{"formula": "gas-phase dissociative ionization e⁻ + AcOnBu → CH3CH2CH2CHOC(O)CH3 + H⁺ + 2 e⁻", "case": "parent molecule: butyl acetate", "xc": "r²SCAN-D4//ωB97X-D3(BJ)", "thermochemical threshold Eth(0 K) [eV]": 17.49}
{"formula": "Al₂Cu", "sg": "I4/mcm", "case": "vacancy-mediated migration of Ge, Al sublattice, paired with V_Al, rich limits at the elemental references or the onset of spontaneous vacancy formation, other compounds not considered", "xc": "RPBE on r²SCAN geometries", "remark": "the same calculation in r2SCAN missed its lab check; diffusion in real samples may be far faster", "activation energy of diffusion with equilibrium vacancies, Cu-rich [eV]": 1.57, "activation energy of diffusion with equilibrium vacancies, Al-rich [eV]": 1.80}
{"formula": "Mg₁₇Ba₂", "sg": "R3̄m", "case": "r2SCAN-optimized geometry", "xc": "DFT-HSE06", "ballistic conductance per unit area across the (0001) plane [×10¹⁵ S/m²]": 0.376, "ballistic conductance per unit area across the (101̄0) plane [×10¹⁵ S/m²]": 0.332, "ballistic conductance per unit area across the (112̄0) plane [×10¹⁵ S/m²]": 0.329, "ballistic conductance per unit area across the (101̄1) plane [×10¹⁵ S/m²]": 0.342}
{"formula": "Al(111) with 3.6 Cl per nm² on its terrace", "case": "etch step *AlCl + *Cl → AlCl2(g) (the Al is an adatom, and takes Cl from the terrace), 1.10 nm² cell", "xc": "r²SCAN+rVV10", "remark": "not checked against measurements; another form of the site takes a further ligand with no barrier; other bonds change too; the open-shell product is less sure; the saddle may be that of another motion", "effective barrier including desorption, defined as the largest rise from any state to a later state [eV]": 2.19}